Q: What does PET-OMAD-S (machine-learned potential) give for rhombohedral InAl₄AsSb₄ (space group R3m, no. 160)?
A: The shear modulus (VRH average) is 27.72 GPa, the VRH Young's modulus is 70.12 GPa, the elastic tensor component C11 is 92.23 GPa, the elastic tensor component C12 is 30.83 GPa, the elastic tensor component C13 is 25.89 GPa and the elastic tensor component C33 is 97.94 GPa.

Task: estimate the DFT (PBEsol) result for MgCdTe2 (space group P4/mmm).
Answer: average volume per atom 26 Å3/atom

Task: estimate the optPBE-vdW result for tetragonal Ba₂SrNSb (space group P4/mmm, no. 123).
Answer: average volume per atom 32 Å3/atom

Q: What does hybrid DFT (HSE06) give for InAl4As4Sb (space group Imm2)?
A: The theoretical electronic band gap is 1.6 eV.

Task: estimate the BEEF-vdW result for Al5P3As2 (space group Cm).
Answer: m_h* (harmonic average over directions) 0.352 m0

Q: What does MACE-MPA-0 (machine-learned potential) give for monoclinic Y₂Cu₃Zn (space group Cm, no. 8)?
A: The softest optical mode frequency at q = 0 (negative if unstable) is 75.32 1/cm.

Task: estimate the PET-OMat-S (machine-learned potential) result for La3ZnN (space group P4/mmm).
Answer: shear modulus (VRH average) 30.16 GPa, VRH Young's modulus 76.12 GPa, elastic tensor component C11 86.86 GPa, elastic tensor component C12 42.26 GPa, elastic tensor component C13 29.23 GPa and elastic tensor component C33 104.2 GPa

Task: estimate the DFT (r2SCAN) result for orthorhombic Nb₄W₃Al (space group Pmmm, no. 47).
Answer: electron-phonon coupling strength λ 0.290 and electronic mean free path ℓ at 300 K 9.298 nm